First-principles data

lead hafnium oxide (P-1, #2), N substituting for O (next to 3 Hf), site fraction 1/18
functional: HSE
remark: doubtful: a missing or small moment may come from starting with too little spin, or none
substitution energy: 5.57 eV

Hf$_{2}$TaS$_{4}$Te$_{2}$ (P3m1, #156), Se substituting for Te (next to 3 Ta), site fraction 1/8
functional: r2SCAN+D3(BJ)
substitution energy: -0.73 eV